Task: estimate the DFT (r2SCAN) result for Ga₂MgGeN₄ (space group I-42m).
Answer: largest linear electro-optic coefficient 0.07 pm/V, largest product of the cubed refractive index and the Pockels coefficient 0.82 pm/V and maximum electro-optic figure of merit n³r/ε (ε along the field) 0.09 pm/V